According to r²SCAN, MgS2 [No. 205] has a density of 2.58 g/cm³, an energy above the lowest-energy combination of other phases of 5 meV per atom and a cohesive energy of 3.65 eV per atom.

At the r2SCAN+rVV10 level, monoclinic ZrS3(001) covered by layered LiNbO2(0001) shows a W_sep of 0.815 J m-2, a d_min (film–substrate) of 2.45 Å and an interfacial dipole of -3.25 eV.

At the r2SCAN+rVV10 level, P63/mmc Ti2GaN(10-10) on F-43m InSb(110) (remark: this method failed a lab check: work of separation) shows a W_sep of 1.04 J m-2.

According to r2SCAN+rVV10 with HSE06 band edges, a MoS2/WSeS van der Waals heterostructure has a CBO (MoS2 relative to WSeS) of -0.159 eV.

According to r2SCAN+rVV10 with HSE06 band edges, P42/mnm ZnF2(100) on R-3 Y6WO12(01-12) has a VBO (ZnF2 relative to Y6WO12) of -1.37 eV and a CBO (ZnF2 relative to Y6WO12) of 0.364 eV.

At the r2SCAN+rVV10 with HSE06 band edges level, Pmmn Cu3Sn(001) on F-43m AlP(100), fit 2 (remark: this method failed a lab check: a barrier's change between two metals on one substrate) shows an n-type barrier height of 0.597 eV and a p-type barrier height of 1.67 eV.

At the r²SCAN level, CaSb [No. 194] shows a bulk modulus of 38 GPa.

At the r²SCAN level, a PbGeO4(100) slab [No. 60] (remark: may be polar) shows an E_surf of 1.39 J m-2.

According to r2SCAN+rVV10 with HSE06 band edges, a monoclinic Pt3Si(10-1)/cubic ZnS(110) Schottky contact (remark: this method failed a lab check: a barrier's change between two metals on one substrate) has an n-type barrier height of 1.85 eV and a p-type barrier height of 1.55 eV.

According to r2SCAN+rVV10, Ia-3 Dy2O3(110) on Cmc21 Rb2S3(100) has a W_sep of 0.522 J m-2, a d_min (film–substrate) of 2.66 Å and an interfacial dipole of -0.751 eV.

At the r2SCAN+rVV10 level, monoclinic Ga2O3(100) covered by tetragonal ZnF2(101) shows a W_sep of 0.874 J m-2, a d_min (film–substrate) of 1.93 Å and an interfacial dipole of 0.804 eV.

At the r2SCAN+rVV10 with HSE06 band edges level, a rhombohedral PdCoO2(01-12)/hexagonal ZnO(10-10) Schottky contact (remark: this method failed a lab check: a barrier's change between two metals on one substrate) shows an n-type barrier height of 0.528 eV and a p-type barrier height of 1.99 eV.

According to r2SCAN+rVV10 with HSE06 band edges, a tetragonal MoSi2(101)/rhombohedral Al2O3(0001) Schottky contact (remark: this method failed a lab check: a barrier's change between two metals on one substrate) has an n-type barrier height of 4.42 eV and a p-type barrier height of 3.78 eV.

At the r2SCAN+rVV10 with HSE06 band edges level, an orthorhombic YAlO3(001)/cubic La2Hf2O7(110) heterostructure shows a VBO (YAlO3 relative to La2Hf2O7) of -0.201 eV and a CBO (YAlO3 relative to La2Hf2O7) of 1.25 eV.

According to r²SCAN, Sr-gehlenite (Sr2Al2SiO7) [No. 113] has a calculated smallest direct band-gap energy Eg,dir of 5.13 eV. Experiment gives Sr2Al2SiO7 (P-421m) an optical gap of 5.72 eV (tetragonal, powder, host absorption edge, undoped, diffuse reflectance).

At the r2SCAN+rVV10 with HSE06 band edges level, a cubic ScF3(100)/rock-salt LiF(100) heterostructure shows a VBO (ScF3 relative to LiF) of -2.83 eV and a CBO (ScF3 relative to LiF) of -5.88 eV.